the reaction Ru(CH2CHCHCH2)(PhEt)* + O* → Ru(PhEt)* + CH2CHCHCH2O* on Ru(0001) precovered with 5.0 O per nm², 1.59 nm² cell, PhEt: ethylbenzene by optB88-vdW//rev-vdW-DF2 (remark: the same calculation in rev-vdW-DF2 missed its lab check on clean surfaces' barriers; the barrier may be far too high, as the path may not begin at the reactant's lowest pose; the clean surface was searched harder than the layer; only an estimate, as no saddle converged; the clean surface's cell may differ in width; the clean surface's value is doubtful; it binds differently on the clean surface) → ΔΔE_TS (covered − clean, each vs. gas phase) 1.15 eV